Computed values

DFT (PBEsol) run on lanthanum iron fluoride (LaFeF6) (space group Fm-3m), biaxial ε_∥ = -1.6%, (110) plane finished: frequency of the lowest Γ-point optical mode (negative values denote imaginary frequencies) = -55.00 1/cm
DFT (PBEsol) run on magnesium iron nickel carbide (MgFeNi2C) (space group P4/mmm), under uniaxial strain of -1% in the [100] direction finished: frequency of the lowest Γ-point optical mode (negative values denote imaginary frequencies) = 108.6 1/cm
PET-OMAD-S (machine-learned potential) run on cadmium zinc aluminum oxide (CdZnAl4O8) (space group F-43m) finished: frequency of the lowest Γ-point optical mode (negative values denote imaginary frequencies) = 152.7 1/cm, lattice thermal conductivity at 300 K, averaged over x, y and z = 10.16 W/m-K, orientation-averaged phonon thermal conductivity at 300 K for isotopically pure material = 10.35 W/m-K
DFT (PBEsol) run on potassium lithium selenide (KLiSe) (space group P4/nmm) finished: frequency of the lowest Γ-point optical mode (negative values denote imaginary frequencies) = 91.34 1/cm, lattice thermal conductivity at 300 K, averaged over x, y and z = 3.502 W/m-K, 300 K lattice thermal conductivity (LTC) transverse to the c axis = 4.208 W/m-K, κ_ph ∥ c at 300 K = 2.091 W/m-K, orientation-averaged phonon thermal conductivity at 300 K for isotopically pure material = 3.691 W/m-K